## [MnF(H2O)5]⁺ dissolved in water, octahedral, sextet
B3LYP-D4/C-PCM with 12 explicit outer waters results
average Mn–F bond length: 2.077 Å
average Mn–OH₂ bond length: 2.257 Å
number of hydrogen bonds donated to outer-sphere water molecules: 10
number of H-bonds accepted by the solute from the outer waters: 6

## aqueous [MnF2(OH)(H2O)3]⁻, octahedral, sextet
B3LYP-D4/C-PCM with 12 explicit outer waters results
average Mn–F bond length: 2.102 Å
average Mn–OH bond length: 2.143 Å
average Mn–OH₂ bond length: 2.302 Å
number of hydrogen bonds donated to outer-sphere water molecules: 4
number of H-bonds accepted by the solute from the outer waters: 7